DFT results

Calculations on the (100) surface of Mg2SnGeP4 (space group I-4) with r²SCAN+rVV10 yield a γ$_{surf}$ of 1.06 J m⁻².
With AMSET without the carriers' screening of phonons (r²SCAN's bands fitted to HSE06's, with spin-orbit coupling), we obtain for ordered Mg$_{0.75}$Zn$_{0.25}$Se (space group Pmn2$_{1}$, No. 31) (temperature: 900, bands: hse06, carriers: holes, doping: 19) a μ$_{h}$ (AMSET, 900 K) of 2 cm²/(V s), a second-best-axis μ$_{p}$ at 900 K computed with AMSET of 2 cm²/(V s), a polar optical phonon (POP) fraction of intrinsic hole scattering at 900 K of 94 %, a hole POP scattering rate at 900 K (undoped crystal) of 437.6 per ps, a hole mobility at p = 10¹⁹ cm⁻³ and 900 K (AMSET) of 2 cm²/(V s) and an AMSET electrical conductivity at 900 K for a hole concentration of 10¹⁹ cm⁻³ of 4 S/cm.
Calculations on the (1 0 3) surface plane of Ga$_{2}$OY$_{4}$ (space group I4/mmm, No. 139) with r2SCAN meta-GGA yield a γ$_{surf}$ of 1.14 J m⁻².
With r2SCAN meta-GGA, we obtain for the (11$\bar{2}$4) surface plane of AlPtSc (space group P6$_{3}$/mmc, No. 194) a work function φ of 3.83 eV.